Task: estimate the PET-OMAD-S (machine-learned potential) result for GaAl2N3 (C222).
Answer: mean atomic volume 11 Å³ per atom

Task: estimate the DFT-HSE06 result for K2AuBr2Cl2 (Cmmm) (-1.5% biaxial strain in the (001) plane).
Answer: mean atomic volume 32 Å³ per atom

Q: What does PBEsol on HSE06 bands + spin-orbit coupling give for InGaN2 (R3m) (ε_biax = +1% in the (0001) plane)?
A: The spherically averaged electron mobility μ_n (300 K) is 3105 cm2/V·s, the average electron mobility μ_e parallel to the strain plane at 300 K is 3108 cm2/V·s, the 300 K electron mobility, perpendicular to the plane of strain is 3099 cm2/V·s, the orientation-averaged mobility of holes at 300 K is 87.63 cm2/V·s, the average hole mobility in the strained plane at 300 K is 113.5 cm2/V·s and the mobility of holes along the normal to the strained plane at T = 300 K is 35.93 cm2/V·s.

Q: What does PBEsol+DMFT give for Y2Pd4AlGa3 (Amm2)?
A: The largest long-lived d-shell local moment in the paramagnetic state is 0.021 μ_B, the largest unscreened (instantaneous) d-shell local moment is 0.744 μ_B and the m*/m_band is 1.010.

Task: estimate the DFT-PBEsol result for AgCuZnAl (P4mm).
Answer: formation energy -0.1 eV per atom

Task: estimate the DFT-HSE06 result for NbV2Mo3 (C2/m).
Answer: formation energy -0.1 eV per atom

Task: estimate the DFT-HSE06 result for AuPd (Pmma) (on the lattice of AuAg).
Answer: near-Fermi-level density of states (DOS, window half-width ≈ 0.4 eV) 0.458 states/eV per atom

Q: What does MACE-MPA-0 (machine-learned potential) give for HfTi2Pt9 (P-3m1)?
A: The mean atomic volume is 16 Å³ per atom.